formula  system  functional  remark  result
Ru(0001), with a quarter layer of O in hcp hollows (2×2)  reaction Hf(OtBu)4 → C16H35HfO4* + H* (by C-H scission, on the surface's metal atoms; Hf(OtBu)4 = tetrakis(tert-butoxo)hafnium), 1.76 nm² cell  RPBE//r2SCAN+rVV10  not checked against measurements; other bonds change too  reaction energy (from the separated reactants to the adsorbed products, with the surface annealed) 3.12 eV
aminated (001) facet of monoclinic HfO2 with bridge sites occupied by NH2 at 3.8 groups/nm² and OH at 3.8 groups/nm²  reaction O-H* + HfCl4 → O-HfCl3* + HCl, slab cell with a surface area of 1.06 nm²  optB88-vdW//r2SCAN+rVV10  not checked against measurements; the slab has a lower form  reaction energy (from the separated reactants to the adsorbed products) -2.07 eV; reaction energy (from the separated reactants to the separated products) -1.52 eV; desorption energy of the gaseous product 0.56 eV
non-crystalline SiO2 with 4.1 surface OH groups per square nanometer  reaction O-H* + Mo(MeCp)(CO)2(NO) → O-Mo(CO)2(NO)* + MeCpH (Mo(MeCp)(CO)2(NO) = dicarbonyl(methylcyclopentadienyl)(nitrosyl)molybdenum) at a full inhibitor layer of (dimethylamino)trimethylsilane (bound by SiMe3(NMe2) + H* → SiC3H9* + C2H7N; 2.8 per nm²), less one molecule per cell,, slab cell with a surface area of 1.45 nm²  rev-vdW-DF2//r2SCAN+rVV10  not checked against measurements; one patch of a glass that a learned potential made; the slab has a lower form  reaction energy (from the separated reactants to the separated products) 1.00 eV
clean Cu(111)  reaction C4H11O3Si* + H2 → Si(nBu)(OH)3 + H* at a full inhibitor layer of butyltrihydroxysilane (bound by Si(nBu)(OH)3 → SiC4H11O3* + ½ H2; 5.4 per nm²), slab cell with a surface area of 1.48 nm²  RPBE//r2SCAN+rVV10  r2SCAN+rVV10 missed its lab check on layers' densities and losses; other bonds change too; the reference surface relaxed to a lower form  reaction energy (from the separated reactants to the separated products) -1.65 eV; desorption energy of the gaseous product -2.22 eV
pristine (100) surface of TiN  reaction [C6H6N]* + ZrCl4 → Cl* + [C6H6N]ZrCl3 at a full inhibitor layer of aniline (bound by aniline → C6H6N* + ½ H2; 4.5 per nm²), slab cell with a surface area of 1.78 nm²  r2SCAN+rVV10  not checked against measurements; in the adsorbed product the ligand only bridges to the surface  reaction energy (from the separated reactants to the adsorbed products) 0.38 eV
clean W(110)  reaction [C2H5O]* + MoF6 → F* + [C2H5O]MoF5 at a full inhibitor layer of ethanol (bound by EtOH → C2H5O* + ½ H2; 6.7 per nm²), slab cell with a surface area of 1.48 nm²  rev-vdW-DF2//r2SCAN+rVV10  not checked against measurements  reaction energy (from the separated reactants to the adsorbed products) -0.87 eV; reaction energy (from the separated reactants to the separated products) -0.23 eV